First-principles data

InGa3P4 (R3m) by GW (G0W0 from PBE) -> calculated band gap 1.68 eV
Sn2SSe3, sheet by GGA-PBE -> a-axis length 3.829 Å, b lattice parameter 13.23 Å, avg. NN distance rNN 2.673 Å, thickness between the outermost atoms 3.366 Å
HfZrS2Se2 (Cm), uniaxial strain ε = +2.25% along [001] by PET-MAD-S 1.6+D3(BJ) (machine-learned potential) -> V/N 24.2 Å³ per atom
Pb3V2O7 (I4/mmm) by GGA-PBEsol -> minimum optical phonon frequency ω_min at the Γ point (imaginary modes negative) -26.46 cm-1
W2S3Te (P-3m1), ordered, space group P3m1, 5% unlike pairs by vdW-DF-cx (remark: doubtful: it includes the strain energy of another functional's geometry) -> energy per atom referenced to the P3m1-ordered phase with 20% unlike pairs 5.272 meV atom⁻¹
KSbV2O8 (R-3) by PET-OMat-S (machine-learned potential) -> arithmetic mean of the Voigt and Reuss shear moduli 24.56 GPa, Young's modulus (Voigt–Reuss–Hill average) 51.09 GPa, elastic stiffness constant C11 59.30 GPa, elastic stiffness constant C12 -0.37 GPa, elastic stiffness constant C13 -5.43 GPa, elastic stiffness constant C33 70.69 GPa
aluminum vanadate (I-4m2) by GGA-PBE -> formation energy from the elements -2.52 eV per atom
AuPSn2O6 (Pmm2) by GGA-PBE -> a-axis length 3.994 Å, b lattice parameter 8.317 Å, c-axis length 4.047 Å, volumetric mass density 6.934 g/cm3, avg. NN distance rNN 1.985 Å
Hf8O13 (R-3), +0.8% biaxial strain in the (10-10) plane by GGA-PBEsol (remark: doubtful) -> direction-averaged hole mass mh (harmonic mean) 0.722 mₑ
Fe3Co2Mn (Cmmm) by PET-OMat-S (machine-learned potential) -> V/N 11.4 Å³ per atom
WCrN2 (P-3m1) by GGA-PBEsol (remark: doubtful) -> electronic density of states near the Fermi level (within about 0.2 eV) 0.659 states/eV per atom, Fermi velocity averaged over the Fermi surface 4.521 10⁵ m/s
InGaAl2Se6 (R3) by WC (remark: without LO-TO splitting) -> maximum zone-center phonon frequency (no LO-TO splitting) 298 cm-1